Calculated properties

compound & system & theory & remark & result \\
\hline
amorphous HfO2 with 6.7 OH per 100 Å² of surface & reaction O-[C3H9Si]* + HfCp(NMe2)3 → O-Hf(C5H5)(NMe2)2* + [C3H9Si]NMe2 (HfCp(NMe2)3 = (cyclopentadienyl)tris(dimethylamido)hafnium) at a full inhibitor layer of (dimethylamino)trimethylsilane (bound by SiMe3(NMe2) + H* → SiC3H9* + C2H7N; 2.5 per nm²), 1.19 nm² surface unit cell & ωB97M-V//r2SCAN+rVV10 & not checked against measurements; one patch of a glass that a learned potential made; other bonds change too; the separated products may be too high & reaction energy between isolated reactants and isolated products -0.19 eV \\
methylated amorphous SiO2 with 2.8 × 10¹⁴ Si-CH3/cm² and 1.4 × 10¹⁴ OH/cm² (SiOCH model) & reaction O-H* + Ru(EtCp)2 → O-Ru(EtCp)* + EtCpH (Ru(EtCp)2 = bis(ethylcyclopentadienyl)ruthenium) at a full inhibitor layer of butyltrihydroxysilane (bound by Si(nBu)(OH)3 → SiC4H11O3* + H*; 2.8 per nm²), 1.45 nm² surface unit cell & optB88-vdW//r2SCAN+rVV10 & not checked against measurements; one patch of a glass that a learned potential made; the slab may have a lower form & reaction energy from the separated reactants to the adsorbed products 1.42 eV; reaction energy between isolated reactants and isolated products 2.58 eV \\
reaction EtCpH* → (EtCp)* + H* on Ru/Si-terminated CsCl-type RuSi(110) & EtCpH: 1-ethylcyclopentadiene & RPBE//rev-vdW-DF2 & not checked against measurements & reaction energy relative to isolated adsorbed species, without coadsorbate interactions 0.28 eV \\
reaction Co(tmeda)Cl2* + SiH3* → Co(tmeda)Cl* + SiH3Cl* on Si-terminated CoSi2(111) & tmeda: tetramethylethylenediamine & optB88-vdW//rev-vdW-DF2 & this method puts whole depositions too far uphill & reaction energy relative to isolated adsorbed species, without coadsorbate interactions -0.11 eV \\
Si(111) covered by 1 ML H (one per top Si atom) & etch step (*Si)SiCl3 → *SiCl + SiCl2(g) (SiCl2 leaving; once the site has reacted with 2 HCl), surface unit cell of 1.15 nm² & HSE06-D3(BJ)//r2SCAN+rVV10 with a ωB97M-V cluster correction & r2SCAN+rVV10 missed its lab check on desorption & reaction energy with the separated products as the final state 1.65 eV; product desorption energy 0.39 eV \\
MoCl5* + Si* → MoCl4* + SiCl* step on the (321) surface of Mo & - & optB88-vdW//rev-vdW-DF2 & this method puts whole depositions too far uphill & reaction energy relative to isolated adsorbed species, without coadsorbate interactions 0.15 eV \\
C2H2* → CHC* + H* on Rh(111) already carrying 4.0 × 10¹⁴ CH3C/cm² & 1.01 nm² surface supercell & rev-vdW-DF2 & not checked against measurements & reaction energy relative to isolated adsorbed species, without coadsorbate interactions 0.27 eV \\
TiN (100), bare & reaction RuO4 → RuO3* + O* at a full inhibitor layer of butanal (bound by butanal → C4H7O* + ½ H2; 5.6 per nm²), 1.78 nm² surface unit cell & rev-vdW-DF2//r2SCAN+rVV10 & not checked against measurements; other bonds change too; the inhibitors move aside, over an unknown barrier & reaction energy from the separated reactants to the adsorbed products -5.88 eV \\
reaction (MeCp)* → cyclo[C(CH2)CHCHCHCH]* + H* on Ir(111) & - & rev-vdW-DF2 & not checked against measurements & reaction energy relative to isolated adsorbed species, without coadsorbate interactions -0.49 eV \\
the reaction HI* → H* + I* on Si-terminated PtSi(011) (axes b < a < c) & - & RPBE//rev-vdW-DF2 & not checked against measurements & reaction energy relative to isolated adsorbed species, without coadsorbate interactions -2.00 eV \\
CH3CH2C(ads) → CH3CHC(ads) + H(ads) on Si-terminated NiSi2(111) & - & RPBE//rev-vdW-DF2 & not checked against measurements & reaction energy relative to isolated adsorbed species, without coadsorbate interactions 0.01 eV \\
reaction Al(dmap)Cl2* → AlCl2* + dmap* on Al-terminated θ-CuAl2(001) & dmap: 1-dimethylamino-2-propoxide & rev-vdW-DF2 & this method puts whole depositions too far uphill & reaction energy relative to isolated adsorbed species, without coadsorbate interactions 0.29 eV \\
a-Si3N4 surface bearing 4.3 NH2 groups and 4.3 NH groups per nm² & reaction N-H* + Hf(MeCp)2Me(OMe) → N-Hf(MeCp)2Me* + MeOH (Hf(MeCp)2Me(OMe) = methoxo(methyl)bis(methylcyclopentadienyl)hafnium) at a full inhibitor layer of acetylacetone (enol) (bound by Hacac + NH2* → C5H7O2* + NH3; 3.4 per nm²), less one molecule per cell,, 1.16 nm² surface unit cell & HSE06-D3(BJ)//r2SCAN+rVV10 & not checked against measurements; a spectator ligand has slipped on or left its metal; its edge-sharing tetrahedra may be unusually reactive; one patch of a glass that a learned potential made; the slab has a lower form & reaction energy from the separated reactants to the adsorbed products 2.39 eV \\
bare Cu(111) & reaction Mo(NtBu)2(NMe2)2 → Mo(NtBu)(NMe2)2* + NtBu* (Mo(NtBu)2(NMe2)2 = bis(tert-butylimido)bis(dimethylamido)molybdenum), 1.48 nm² cell & rev-vdW-DF2//r2SCAN+rVV10 & not checked against measurements & reaction energy from the separated reactants to the adsorbed products -1.36 eV \\
clean (110) facet of W & reaction HfCp(OMe)3 → HfC8H12O3* + H* + H* (in which further bonds part too; HfCp(OMe)3 = (cyclopentadienyl)trimethoxohafnium), 1.13 nm² surface unit cell & rev-vdW-DF2//r2SCAN+rVV10 & not checked against measurements; other bonds change too & reaction energy from the separated reactants to the adsorbed products -5.36 eV \\
the reaction N2* → 2 N* on Al-terminated Al3Ta(110) & - & r2SCAN+rVV10//rev-vdW-DF2 & not checked against measurements & reaction energy relative to isolated adsorbed species, without coadsorbate interactions -1.70 eV \\